titanium aluminum carbide 312 MAX phase by PBEsol + Boltzmann transport (remark: the same calculation in r2SCAN missed its lab check) => ρa(295 K), phonon-limited 11.6 uOhm cm, ρph along the c axis at 295 K 60.7 uOhm cm, orientationally averaged phonon-limited resistivity at 295 K 15.9 uOhm cm
the gas-phase reaction HfCl2(OiPr)2 → HfCl2(OiPr) + OiPr by ωB97M-V//PBE0-D3(BJ) (remark: not checked against measurements) => reaction enthalpy for bond cleavage at 298 K 511.7 kJ/mol, ΔG (298 K, 1 bar) 456 kJ/mol, ΔG (500 K, 1 bar) 416 kJ/mol, ΔG (700 K, 1 bar) 376 kJ/mol
reaction between surface-bound Ta(NH2)I4 and one hydrogen adatom to give Ta(NH2)I3 and HI, both adsorbed, on the N-terminated (10-11) face of epsilon-phase TaN by harmonic transition-state theory on rev-vdW-DF2 (remark: this method missed its lab check on barriers; close to its periodic image, so may depend on the cell's size; the barrier may be far too high, as the path may not begin at the reactant's lowest pose; no saddle, and the path may rise further) => log10 of the forward reaction rate per site in s⁻¹ at unit coverages and 200 °C -21.5, log10 of the forward reaction rate per site in s⁻¹ at unit coverages and 300 °C -15.5, log10 of the forward reaction rate per site in s⁻¹ at unit coverages and 400 °C -11.2, log10 of the reverse reaction rate per site in s⁻¹ at unit coverages and 300 °C -5.6
amorphous SiO2 bearing 4.1 OH groups per square nanometer, C atom (in a molecule with no bond to the surface; bonded to H, C and 2 Co) of intact adsorbed dicobalt hexacarbonyl tert-butylacetylene, surface coverage 0.69 nm⁻² by r2SCAN ΔSCF on r2SCAN+rVV10 geometries (remark: its lab check passed, but had no case like this; one small patch, and a learned potential made the glass; the surface is metastable, as it has a lower form) => BE(C 1s) relative to E_vac of the surface prior to adsorption (single-line experimental calibration) 289.58 eV
amorphous In-Ga-Zn oxide (In:Ga:Zn = 2:1:1), O atom (bonded to 2 In, 1 Ga and 1 Zn at 1.99 to 2.15 Å), defect-free, quenched sample 1 by r2SCAN (remark: such values missed their lab check; a learned potential made the glass) => ¹⁷O quadrupolar coupling constant C_Q 0.53 MHz, asymmetry ηQ of the quadrupole coupling tensor 0.87
gaseous MoHBr3 by PBE0-D3(BJ) => molecular dipole 0.47 D, energy of the highest-lying occupied molecular orbital -7.13 eV, calculated H-L gap 3.60 eV, ZPE correction to the electronic energy 23.7 kJ/mol, entropy at 298 K and standard pressure 382 J/(mol K), harmonic frequency of the strongest IR band 330 cm⁻¹
H interstitial near the interface of SiO2 and Si0.75Ge0.25(001) strained to Si, 0.4 Å into the amorphous SiO2 from interface 1, bonded to 1 Si at charge +1, bonded to 1 Si at charge -1, Fermi level at the VBM of Si0.75Ge0.25, against H2 molecules by r2SCAN (remark: one site in one model; includes a wider rearrangement of the stack; not checked against measurements) => formation energy of the -1 charge state 0.97 eV
Al monovacancy on the Al termination of D022-type Al3Nb(001), non-reconstructed surface, lowest-γ termination by RPBE (remark: the same calculation in r2SCAN missed its lab check on pure metals' adatoms; this ideal face wouldn't be stable in equilibrium) => energy barrier to migration 0.40 eV
β-Si3N4(0001) with 6.0 NH2 and 6.0 NH per nm², Al atom (in C2H11AlHfN3; bonded to 2 N and 2 C) of the adsorbed product of the step Hf-N-H* + AlMe3 → Hf-N-AlMe2* + CH4 (earlier: HfCl4 binds at N-H and loses Cl as HCl, then NH3 replaces the grafted group's Cl with NH2, releasing HCl (three times)), coverage 0.67 per nm² by r2SCAN+rVV10 (remark: the product may have lower forms) => minimum bond distance r_min(Al–N) 1.87 Å, max. Al-N bond distance 1.97 Å, minimum bond distance r_min(Al–C) 1.97 Å, max. Al-C bond distance 2.00 Å, height relative to the topmost heavy atom of the surface before adsorption 2.9 Å
single V atom on freestanding pristine monolayer HfS2 in the 1T phase by r2SCAN+rVV10 (remark: this method missed its lab check; may not be converged) => binding energy at the global-minimum site with respect to the free atom, positive if bound 3.31 eV, ΔE at the most stable site vs. bulk V 1.60 eV
diamond cubic silicon [Fd-3m], vacancy complexed with a H interstitial defect, charge 0, spin 1/2, about Cs symmetry, nucleus: Si with 4 Si at 2.36 Å, 3.8 Å from the atom with the most spin by HSE06 (remark: the isotropic part lacks core polarization) => smallest-magnitude principal value of the ²⁹Si hyperfine tensor -22.2 MHz, ²⁹Si hyperfine parameter A2 (principal values ordered by magnitude) -23.2 MHz, ²⁹Si principal hyperfine coupling constant of largest magnitude -37.1 MHz
Cl at the Σ5 (310)[001] symmetric tilt grain boundary in bcc Mo, substituting for Mo, 6.37 solute atoms per nm² by r2SCAN (remark: the solute changed the boundary's structure) => minimum Cl-Mo distance 2.41 Å, QTAIM (Bader) atomic charge of the Cl solute -0.79 e, Δδn (normal expansion, relative to clean GB) -0.08 Å
gas-phase dissociative ionization e⁻ + InMe2(GeH3) → InMe2⁺ + GeH3 + 2 e⁻ by PBE0-D3(BJ)//ωB97X-D3(BJ) (remark: not checked against measurements) => thermochemical threshold at 0 K 8.39 eV
Al(CH3CH(CH3)O)I2 adsorbed on Al-terminated Al3Ti(110) by rev-vdW-DF2 (remark: this method missed its lab check on binding energies) => ΔG_ads (harmonic approximation, 200 °C, 10 Pa) -1.44 eV, ΔG_ads (harmonic approximation, 300 °C, 10 Pa) -1.14 eV, ΔG_ads (harmonic approximation, 400 °C, 10 Pa) -0.84 eV
W [Im-3m], Ge on W's site at the coherent twin boundary on (112) by RPBE on r2SCAN geometries (remark: not checked against measurements) => segregation energy at the site closest to the fault plane (negative = bound) -0.046 eV, minimum segregation energy among sites near the fault, negative if attractive -0.397 eV
bare monoclinic ZrO2(-111), C atom (bonded to 2 H and 2 C; one of 2 alike) of intact adsorbed Ru(EtCp)2, coverage 0.75 per nm² by PBEsol ΔSCF on r2SCAN+rVV10 geometries (remark: its lab check passed, but had no case like this) => BE(C 1s) relative to E_vac of the surface prior to adsorption (single-line experimental calibration) 290.46 eV